First-principles data

r²SCAN gives Hf3Rh2PdGaAl2 [Amm2] a bulk modulus of 163 GPa.